First-principles data

isolated Cr adatom at the A-type step (square microfacet) of Ag(111) by RPBE (remark: the same calculation in r2SCAN+rVV10 missed its lab check on metal adatoms) → adsorption energy at the base of the step, with respect to an isolated atom (negative means binding) -1.965 eV
lone W adatom on stepped Al(111) at the B step (triangular microfacet) by r2SCAN+rVV10 (remark: this method missed its lab check on metal adatoms; the adatom is metastable, as it's lower once it enters or rearranges the surface; the adatom is partly embedded, or the surface buckles under it) → adsorption energy at the base of the step, with respect to an isolated atom (negative means binding) -5.529 eV
isolated Zr adatom at the A-type step (square microfacet) of Ru(0001) by DFT (PBEsol) (remark: the same calculation in r2SCAN+rVV10 missed its lab check on metal adatoms) → adsorption energy at the base of the step, with respect to an isolated atom (negative means binding) -8.738 eV
single Ni adatom at a close-packed step of Pt(100) by r2SCAN+rVV10 (remark: this method missed its lab check on metal adatoms; the program warned about an electronic state) → adsorption energy at the base of the step, with respect to an isolated atom (negative means binding) -4.971 eV
single Bi adatom at a close-packed step of Cu(100) by r2SCAN+rVV10 (remark: this method missed its lab check on metal adatoms) → adsorption energy at the base of the step, with respect to an isolated atom (negative means binding) -3.806 eV
isolated W adatom at the A-type step (square microfacet) of Zn(0001) by DFT (PBEsol) (remark: the same calculation in r2SCAN+rVV10 missed its lab check on metal adatoms; the adatom is metastable, as it's lower once it enters or rearranges the surface; the adatom is partly embedded, or the surface buckles under it; probably depends on the cell's size) → adsorption energy at the base of the step, with respect to an isolated atom (negative means binding) -5.703 eV
lone Zr adatom on stepped Hf(0001) at the B step (triangular microfacet) by r2SCAN+rVV10 (remark: this method missed its lab check on metal adatoms; the slab's magnetism may be an artefact) → adsorption energy at the base of the step, with respect to an isolated atom (negative means binding) -5.844 eV
single Sn adatom at a close-packed step of fcc Co(100) by RPBE (remark: the same calculation in r2SCAN+rVV10 missed its lab check on metal adatoms) → adsorption energy at the base of the step, with respect to an isolated atom (negative means binding) -4.058 eV
a single Ti adatom at a B step (with a triangular microfacet) of Au(111) by DFT (PBEsol) (remark: the same calculation in r2SCAN+rVV10 missed its lab check on metal adatoms; the adatom is metastable, as it's lower once it enters or rearranges the surface) → adsorption energy at the base of the step, with respect to an isolated atom (negative means binding) -5.509 eV